Computed values

Within PBEsol, arsenopyrite-type cobalt diantimonide (+1.2% uniaxial strain parallel to [100]) is found to have a density of states within about 0.4 eV of the Fermi energy of 0.281 states/eV per atom, an E(ε) − E(0) of 1.344 meV atom⁻¹ and a uniaxial tensile stress (negative in compression) of 1.994 GPa.
Within PBEsol, Ta3Mo2CrN6 (space group P3m1) is found to have a density of states within about 0.4 eV of the Fermi energy of 0.435 states/eV per atom.
TaW3S4Se4 (space group P3m1) (+1.2% shear strain between [1-100] and [11-20]) was studied in GFN1-xTB (tight binding), where its density of states within about 0.4 eV of the Fermi energy equals 0.290 states/eV per atom, its E(ε) − E(0) equals 0.583 meV atom⁻¹ and its tangential stress equals 0.884 GPa.
Within PBE+D3(BJ), SnP2 (space group Pa-3) is found to have a density of states within about 0.4 eV of the Fermi energy of 0.230 states/eV per atom.
Within PBEsol, ordered In1.5Ga1.5N2Sb (space group P3m1) is found to have a density of states within about 0.4 eV of the Fermi energy of 0.250 states/eV per atom.
Within PBE, Ta4Ru2C3N3 (space group P-62m) (keeping the Ta4Nb2C3N3 lattice) (remark: doubtful) is found to have a density of states within about 0.4 eV of the Fermi energy of 0.562 states/eV per atom.
Within PBE+SOC, TaNbW2 (space group Pm) is found to have a density of states within about 0.4 eV of the Fermi energy of 0.655 states/eV per atom.
δ-molybdenum mononitride (space group P6_3mc) (-1.5% equibiaxial strain in (0001), other strain components zero) was studied in revPBE, where its density of states within about 0.4 eV of the Fermi energy equals 0.409 states/eV per atom.
Within r2SCAN, V3CrO8 (space group Immm) is found to have a density of states within about 0.4 eV of the Fermi energy of 0.354 states/eV per atom, a spin polarisation of the electronic states near the Fermi level of 98.83 % and a highest spin moment of any atom of 2.678 μB.
Sb6Al2N7P (space group Cm) (on the lattice of In6Al2N7P) was studied in PBE, where its density of states within about 0.4 eV of the Fermi energy equals 0.186 states/eV per atom.
Ti3NbO8 (space group P2/m) was studied in LDA (remark: doubtful), where its density of states within about 0.4 eV of the Fermi energy equals 0.339 states/eV per atom.
Within GFN1-xTB (tight binding), NbW2ReS8 (space group Pmm2) (-1.6% biaxial strain in the (010) plane) (remark: doubtful: it relaxed to a cell whose proportions differ from the given one's by over 8%) is found to have a density of states within about 0.4 eV of the Fermi energy of 0.466 states/eV per atom, an E(ε) − E(0) of 4.640 meV atom⁻¹ and an average in-plane normal stress (+ tensile, − compressive) of -2.891 GPa.